Computed values

We ran r²SCAN on oxygen vacancy with 2 incorporated hydrogen atoms near the interface of amorphous ZrO2 on amorphous SiO2 (0.3 angstroms inside the ZrO2 (amorphous) from interface 1) (remark: one site in one model; the same calculation in HSE06 missed its lab check) and found that its Et − Ev (+2/0), a-ZrO2 is 2.35 eV. We ran r²SCAN on O interstitial near the amorphous ZrO2/amorphous Al2O3 interface (in a-Al2O3, 1.5 Å from interface 1, bonded to 1 Al + 3 Zr for q = +2 and 3 Al + 1 Zr for q = -2) (remark: one site in one model; one charge is only metastable; the glass itself may hold the carrier; the defect moves or rebonds away from this site; its depth differs with its charge; the same calculation in HSE06 missed its lab check) and found that its Et − Ev (+1/0), a-ZrO2 is -0.18 eV.